Simulation summary

Formula & Symmetry & Functional & Result \\
\hline
(201)-oriented tetragonal Hf$_{2}$SrBaO$_{6}$ surface & P4/mmm & r2SCAN meta-GGA & γ$_{surf}$ 1.42 J/m² \\
trigonal Hf$_{2}$ScHgN$_{2}$ & P$\bar{3}$m1 & r2SCAN meta-GGA & net magnetization 0.00 μB/atom \\